First-principles data

Al(CH₃)₂F adsorbate on RuAl(100), Al-terminated by rev-vdW-DF2 => shortest Al(adsorbate)–Al(surface) bond length 2.60 Å, shortest Al–Ru bond length between adsorbate and surface 2.62 Å, shortest C–Al bond length between adsorbate and surface 2.29 Å, shortest F–Al bond length between adsorbate and surface 1.87 Å, maximum Al-C bond length within the adsorbate 2.11 Å, d(Al–F) in the adsorbate 1.86 Å
Al(CH₃)ClF on Al-terminated γ-TiAl(110) by rev-vdW-DF2 => shortest Al(adsorbate)–Al(surface) bond length 2.82 Å, shortest Al–Ti bond length between adsorbate and surface 2.84 Å, shortest Cl–Al bond length between adsorbate and surface 2.37 Å, shortest F–Al bond length between adsorbate and surface 1.87 Å, d(Al–C) in the adsorbate 1.97 Å, d(C–H) in the adsorbate 1.10 Å
Al(MeCp)I adsorbed on Al/Sc-terminated Al3Sc(111) by rev-vdW-DF2 (remark: an adsorbate has partly split) => shortest Al(adsorbate)–Al(surface) bond length 2.69 Å, shortest Al–Sc bond length between adsorbate and surface 3.00 Å, shortest I–Sc bond length between adsorbate and surface 2.95 Å, shortest I–Al bond length between adsorbate and surface 3.10 Å, maximum Al-C bond length within the adsorbate 2.40 Å, longest carbon-carbon bond length in the adsorbate 1.50 Å
Al(dmap)Cl2 adsorbed on Al-terminated θ-CuAl2(001), dmap: 1-dimethylamino-2-propoxide by rev-vdW-DF2 => shortest Al(adsorbate)–Al(surface) bond length 2.73 Å, shortest O–Al bond length between adsorbate and surface 1.89 Å, shortest Cl–Al bond length between adsorbate and surface 2.35 Å, longest carbon-carbon bond length in the adsorbate 1.53 Å, d(Al–O) in the adsorbate 1.91 Å, d(C–O) in the adsorbate 1.45 Å
Al(CH3CH(CH2)CH3)2Br adsorbed on Al-terminated Al3Ti(110) by rev-vdW-DF2 (remark: some starts fell apart, so it may be short-lived) => shortest Al(adsorbate)–Al(surface) bond length 2.67 Å, shortest Al–Ti bond length between adsorbate and surface 2.86 Å, shortest Br–Al bond length between adsorbate and surface 2.53 Å, shortest C–Al bond length between adsorbate and surface 2.30 Å, d(Al–Br) in the adsorbate 2.64 Å, maximum Al-C bond length within the adsorbate 2.20 Å
Al(C₂H₅)₂I adsorbate on Al₃Ta(110), Al-terminated by rev-vdW-DF2 (remark: some starts fell apart, so it may be short-lived) => shortest Al(adsorbate)–Al(surface) bond length 2.70 Å, shortest Al–Ta bond length between adsorbate and surface 2.77 Å, shortest C–Al bond length between adsorbate and surface 2.13 Å, shortest I–Al bond length between adsorbate and surface 2.79 Å, maximum Al-C bond length within the adsorbate 2.39 Å, longest carbon-carbon bond length in the adsorbate 1.54 Å